Within HSE06@PBE, a (10-10)-oriented surface of Rb2SnF6 (rubidium hexafluorostannate) in P-3m1 (16.1 Å film) is found to have an E_vac − E_CBM of 1.71 eV.
A sheet of Mo2S3Te in Cm (1 layer) was studied in r2SCAN+D3(BJ), where its E_vac − E_CBM equals 4.02 eV.
Within PBE+D3(BJ), a free-standing 2D crystal of BiSb3Te6 in Cm (1 layer) is found to have an E_vac − E_CBM of 4.20 eV.
A (11-20)-oriented surface of Si2GeSn in R3m (4.1 Å film, hydrogen-capped) was studied in PBE, where its E_vac − E_CBM equals 3.09 eV.
A free-standing 2D crystal of In2SeS in R3m (1 layer) was studied in r2SCAN+D3(BJ) (remark: doubtful), where its E_vac − E_CBM equals 4.27 eV.
Within r2SCAN+rVV10, a free-standing 2D crystal of brucite H2MgO2 (4 layers) is found to have an E_vac − E_CBM of 0.61 eV.
Within PBE, a (010)-oriented surface of Zn2Cd3S2Se3 in Cm (8.3 Å film) is found to have an E_vac − E_CBM of 4.21 eV.
A (001)-oriented surface of LiF (lithium fluoride) (22.0 Å film) was studied in rSCAN, where its E_vac − E_CBM equals 0.44 eV. Experimentally, LiF (Fm-3m) has an electron affinity of 1 eV (nanostructure, 15 nm nanocrystalline film on Si(001), not epitaxial, (e).
Within r²SCAN, the (110) surface of ZrSnS4 in Imma (5.1 Å film) is found to have an E_vac − E_CBM of 4.91 eV.
Within PBE0@PBE, the (11-20) surface of Al2PAs in R3m (5.9 Å film) is found to have an E_vac − E_CBM of 4.64 eV.
A (110)-oriented surface of chalcopyrite copper indium diselenide (6.1 Å film) was studied in PBEsol, where its E_vac − E_CBM equals 4.55 eV. As measured, CuInSe2 (I-42d) has an electron affinity of 4.58 eV.
A (010)-oriented surface of Al3In2PAs4 in Imm2 (6.2 Å film) was studied in PBEsol, where its E_vac − E_CBM equals 5.03 eV.
Within r²SCAN, a (11-20)-oriented surface of Al2NP in P3m1 (3.5 Å film) is found to have an E_vac − E_CBM of 3.00 eV.
A (11-20)-oriented surface of Mg2PCl in P3m1 (4.0 Å film) was studied in PBE, where its E_vac − E_CBM equals 3.29 eV.
Within HSE06@PBE, a (010)-oriented surface of HfAgRbTe3 in P2_1/m (8.3 Å film) is found to have an E_vac − E_CBM of 3.10 eV.
A free-standing 2D crystal of InS (indium monosulfide) in P6_3/mmc (1 layer) was studied in LDA, where its E_vac − E_CBM equals 4.85 eV.
A free-standing 2D crystal of ScSbSTe2 in Cm (1 layer) was studied in HSEsol (remark: doubtful), where its E_vac − E_CBM equals 4.54 eV.
A (110)-oriented surface of CdTe (cadmium telluride) (11.7 Å film) was studied in RPBE+D3, where its E_vac − E_CBM equals 3.78 eV. When CdTe (cubic, F-43m) is measured, the electron affinity is 4.28 eV.
A (11-20)-oriented surface of Al5PAs4 in R3m (6.0 Å film) was studied in PBEsol, where its E_vac − E_CBM equals 5.01 eV.
Within PBEsol, a (11-20)-oriented surface of AlGa2P2Sb in P3m1 (6.0 Å film) is found to have an E_vac − E_CBM of 4.95 eV.
Within rev-vdW-DF2, a free-standing 2D crystal of rhombohedral chromium(III) chloride (2 layers) is found to have an E_vac − E_CBM of 5.04 eV.
A (100)-oriented surface of CdBaPF in P4/nmm (13.1 Å film) was studied in HSE06, where its E_vac − E_CBM equals 2.20 eV.
Within r²SCAN, a free-standing 2D crystal of ZrSe3 (zirconium triselenide) in P2_1/m (2 layers) is found to have an E_vac − E_CBM of 5.26 eV.
Within HSE06@PBE, a (110)-oriented surface of SnSiO4 in C222_1 (15.8 Å film) is found to have an E_vac − E_CBM of 5.39 eV.
A Te_S center in a sheet of B6C3SeS2 (1 in 6) was studied in HSE06 (remark: doubtful), where its E_vac − E_CBM equals 3.27 eV.
The (110) surface of B2 KCl in Pm-3m (10.9 Å film) was studied in PBE, where its E_vac − E_CBM equals 1.37 eV. When KCl (Fm-3m) is measured, the electron affinity is 0.38 eV (single crystal, additively coloured crystal with K colloids, 300-450 C, assuming metal work function 2.2 eV, electronic conductivity temperature dependence).
Within LDA, a free-standing 2D crystal of BiSbTe3 in R3m (1 layer) is found to have an E_vac − E_CBM of 4.55 eV.
Within PBE, a (11-20)-oriented surface of Pb2K2PSb in P3m1 (6.7 Å film) is found to have an E_vac − E_CBM of 2.92 eV.
Within PBE, a (110)-oriented surface of ZnMg3O4 in P4/mmm (10.6 Å film) is found to have an E_vac − E_CBM of 1.90 eV.
A (10-10)-oriented surface of wurtzite zinc selenide (10.5 Å film) was studied in HSE06@PBE, where its E_vac − E_CBM equals 3.80 eV. Experimentally, ZnSe (F-43m) has an electron affinity of 4.09 eV (300 K).
A free-standing 2D crystal of O1-nickel dioxide in P-3m1 (2 layers) was studied in vdW-DF, where its E_vac − E_CBM equals 7.38 eV.
A (010)-oriented surface of AlGaN2 in Pmc2_1 (10.9 Å film) was studied in PBE0@PBE, where its E_vac − E_CBM equals 2.79 eV.